Task: estimate the r²SCAN+rVV10 result for C₄H₁₀ClNO (P1̄).
Answer: gap slope with pressure 49.8 meV/GPa, calculated gap slope with log volume -0.62 eV, calculated least direct gap slope with log volume -0.49 eV and hydrostatic bulk modulus 12.5 GPa

Q: What does r²SCAN+rVV10 give for SrCaTe4 (P4/nbm)?
A: The gap slope with pressure is -20.4 meV/GPa, the calculated gap slope with log volume is 0.78 eV, the calculated least direct gap slope with log volume is 1.79 eV and the hydrostatic bulk modulus is 38.3 GPa.